First-principles data

Formula & System & Method & Remark & ΔE‡ (relative to the separated gas molecule and glass) [eV] & Transition-state energy above the molecule's lowest state beside the bond [eV] \\
\hline
amorphous ZrSiO4 & reaction Zr-O + NH3 → Zr-NH2 + H-O of one molecule with one Zr-O bond, at one 1.99 Å bond picked as typical, with the attacked Zr bonded to 6 O, and the leaving O to 3 Zr at angles of 107° and 119° to the bond & r2SCAN on r2SCAN+rVV10 geometries & barely checked against measurements; a learned potential made the glass; other bonds change too; probably about 0.2 eV too low, to judge by coupled cluster on molecules; the search is unsure in glasses with a metal; the attacked bond doesn't fully break & 2.18 & 1.73 \\